Within r²SCAN, orthorhombic titanium tin boride (Ti3Sn2B4) [Immm] is found to have a ΔEf of -0.7 eV atom⁻¹.
orthorhombic barium copper telluride (BaCu2Te2) [Pnma] was studied in DD-r2SCANH with spin-orbit coupling, where its calculated Eg equals 1.1 eV.
tetragonal NO4Ti4 [I4/m] was studied in a learned potential, on a structure that the potential relaxed and DFT didn't, where its MLIP-relaxed volume (no DFT relaxation) equals 10.03 A^3/atom, its formation energy from a machine-learning potential on its own relaxed structure without DFT relaxation equals -2.692 eV atom⁻¹ and its ΔE_MLIP vs. competing phases (MLIP-relaxed, not DFT-relaxed) equals 66 meV per atom.
Within QSGW, rhombohedral strontium zirconium nitride (SrZrN2) [R-3m] is found to have an Eg^dir (QSGW) of 2.28 eV.
cubic technetium arsenide (TcAs2) [Im-3m] was studied in r2SCAN+rVV10, where its volume equals 16 A^3/atom.
LiNbO3-type MgTiO3 [R3c] was studied in G₀W₀@r2SCAN, where its calculated smallest direct gap from G0W0 with spin-orbit coupling equals 5.85 eV and its lowest direct bandgap relative to the fundamental bandgap (one-shot GW with spin-orbit interaction) equals 0.18 eV.
trigonal CaSi2Te6Y [P312] was studied in r2SCAN+rVV10, where its volume equals 33 A^3/atom.
When YAlO3 (Pnma) is measured, the size of the birefringence is 0.017 (single crystal, at 589 nm). When YAlO3 (orthorhombic, Pnma) is measured, the refractive index is 1.938 (single crystal, at 589 nm, birefringent). Within r2SCAN, of the electrons alone, at long wavelengths, monoclinic yttrium orthoaluminate [C2/c] is found to have a n_max − n_min of 0.034 and a real part of the refractive index of 1.970.